PET-OMAD-S (machine-learned potential) run on Ga5AlAs6 (space group P3m1, #156), +0.8% strain applied along the [1-100] axis finished: volume = 22.9 Å³ per atom
PET-OMAD-S (machine-learned potential) run on GaB4As5 (space group Cm) finished: bulk modulus = 115 GPa
DFT (PBEsol) run on Li2NiAlO4 (space group C2/m, #12) finished: shortest distance from Al to its first shell of neighbours = 1.885 Å, longest distance from Al to its first shell of neighbours = 1.925 Å
DFT-LDA run on manganese phosphorus trisulfide, two-dimensional crystal finished: net moment = 0.39 μB per atom